First-principles data

B2GP-PLYP-D3(BJ)//ωB97X-D3(BJ) run on gas-phase dissociative ionization e⁻ + PCl2(hmds) → PCl(hmds)⁺ + Cl + 2 e⁻, hmds: bis(trimethylsilyl)amido (remark: not checked against measurements) finished: thermochemical threshold at 0 K = 9.69 eV
B2GP-PLYP-D3(BJ)//ωB97X-D3(BJ) run on gas-phase dissociative ionization e⁻ + Ru(NMe2)2 → Ru(NMe2) + NMe2⁺ (rearranged) + 2 e⁻ (remark: not checked against measurements) finished: thermochemical threshold at 0 K = 8.76 eV
B2GP-PLYP-D3(BJ)//ωB97X-D3(BJ) run on gas-phase dissociative electron attachment e⁻ + SeH(OSiMe3) → Se(OSiMe3) + H⁻ (remark: not checked against measurements) finished: thermochemical threshold at 0 K = 2.35 eV
ωB97M-V//ωB97X-D3(BJ) run on gas-phase dissociative ionization e⁻ + La(OH)(OiPr)2 → La(OH)(OiPr)⁺ + OiPr + 2 e⁻ (remark: not checked against measurements) finished: thermochemical threshold at 0 K = 9.49 eV
ωB97M-V//ωB97X-D3(BJ) run on gas-phase dissociative ionization e⁻ + Cu(nacnac)(C2H4) → Cu(nacnac) + C2H4⁺ + 2 e⁻, nacnac: N,N'-dimethyl-2,4-pentanediiminato (remark: not checked against measurements) finished: thermochemical threshold at 0 K = 11.52 eV
r2SCAN-D4//ωB97X-D3(BJ) run on the gas-phase dissociative electron attachment e⁻ + Si(OMe)3(dmae) → Si(OMe)2(dmae)⁻ (rearranged) + OCH3, dmae: 2-dimethylaminoethoxo (remark: not checked against measurements) finished: thermochemical threshold at 0 K = 3.70 eV
B2GP-PLYP-D3(BJ)//ωB97X-D3(BJ) run on the gas-phase dissociative electron attachment e⁻ + Ti(GeH3)(NMe2)3 → Ti(GeH3)(NMe2)2⁻ + NMe2 (remark: not checked against measurements) finished: thermochemical threshold at 0 K = 3.16 eV
r2SCAN-D4//ωB97X-D3(BJ) run on gas-phase ion-pair formation e⁻ + CoCp(vtms) → CoCp⁻ + SiMe3(vinyl)⁺ + e⁻, vtms: vinyltrimethylsilane (remark: not checked against measurements; a structure keeps a stray imaginary mode) finished: thermochemical threshold at 0 K = 10.12 eV
CCSD(T)//ωB97X-D3(BJ) run on the gas-phase ion-pair formation e⁻ + Si(nBu)F3 → Si(nBu)F2⁺ + F⁻ + e⁻ (remark: not checked against measurements) finished: thermochemical threshold at 0 K = 10.75 eV
CCSD(T)//ωB97X-D3(BJ) run on dissociative electron attachment to gas-phase HfCl₃(O₂CH) forming O₂CH⁻ and HfCl₃ (remark: not checked against measurements) finished: thermochemical threshold at 0 K = 2.21 eV
CCSD(T)//ωB97X-D3(BJ) run on the gas-phase ion-pair formation e⁻ + GeMe3(O2CH) → GeMe2(O2CH)⁺ + CH3⁻ + e⁻ (remark: not checked against measurements) finished: thermochemical threshold at 0 K = 9.53 eV
r2SCAN-D4//ωB97X-D3(BJ) run on dissociative attachment of a free electron to TeH(NiPr₂) (gas phase, products Te(NiPr₂)⁻ and H) (remark: not checked against measurements) finished: thermochemical threshold at 0 K = 0.92 eV
ωB97M-V//ωB97X-D3(BJ) run on gas-phase dissociative ionization e⁻ + Si(NMe2)2(OH) → Si(NMe2)(OH) + NMe2⁺ (rearranged) + 2 e⁻ (remark: not checked against measurements) finished: thermochemical threshold at 0 K = 7.47 eV
CCSD(T)//ωB97X-D3(BJ) run on gas-phase ion-pair formation e⁻ + Hdmap → CH3CH(CH2)OH⁻ + NMe2⁺ (rearranged) + e⁻, parent molecule: 1-dimethylamino-2-propanol (remark: not checked against measurements) finished: thermochemical threshold at 0 K = 8.57 eV
B2GP-PLYP-D3(BJ)//ωB97X-D3(BJ) run on gas-phase dissociative electron attachment e⁻ + Ti(tBu)(OMe)3 → Ti(OMe)3 + tBu⁻ (remark: not checked against measurements) finished: thermochemical threshold at 0 K = 2.35 eV
B2GP-PLYP-D3(BJ)//ωB97X-D3(BJ) run on gas-phase dissociative ionization e⁻ + Ni(OH)(hfac) → Ni(hfac) + OH⁺ + 2 e⁻, hfac: hexafluoroacetylacetonato (remark: not checked against measurements) finished: thermochemical threshold at 0 K = 15.81 eV